DFT results

In₂SiSe₃ [P1̄] by r2SCAN+rVV10 => elastic stiffness C11 33.0 GPa, elastic stiffness C12 10.8 GPa, elastic stiffness C13 10.9 GPa, elastic stiffness C22 31.9 GPa, elastic stiffness C23 10.9 GPa, elastic stiffness C33 40.5 GPa
RhPtGa₄ [P4/mmm] by r2SCAN => elastic stiffness C11 165 GPa, elastic stiffness C12 112 GPa, elastic stiffness C13 125 GPa, elastic stiffness C33 155 GPa, elastic stiffness C44 31.9 GPa, elastic stiffness C66 17.0 GPa
Y(CN₂)F [Cmcm] by r2SCAN => elastic stiffness C44 65.1 GPa, elastic stiffness C55 68.4 GPa, elastic stiffness C66 46.4 GPa
Cs₂RbPaSe₄ [P2/m] by r2SCAN+rVV10 => elastic stiffness C44 19.1 GPa, elastic stiffness C55 9.7 GPa, elastic stiffness C66 15.2 GPa, elastic stiffness C15 1.1 GPa, elastic stiffness C25 6.1 GPa, elastic stiffness C35 -1.6 GPa
Sc₆Au₅In [Immm] by r2SCAN => elastic stiffness C11 171 GPa, elastic stiffness C12 91.9 GPa, elastic stiffness C13 64.3 GPa, elastic stiffness C22 138 GPa, elastic stiffness C23 89.9 GPa, elastic stiffness C33 167 GPa
Eu3Al2P4 [C2/c] by r2SCAN => elastic stiffness C46 2.0 GPa
LaAg₃Se₃ [R3̄] by r2SCAN+rVV10 => elastic stiffness C15 4.6 GPa
La2CoAg [P21/m] by r2SCAN => elastic stiffness C44 18.4 GPa, elastic stiffness C55 14.0 GPa, elastic stiffness C66 24.3 GPa, elastic stiffness C15 -6.5 GPa, elastic stiffness C25 0.6 GPa, elastic stiffness C35 2.9 GPa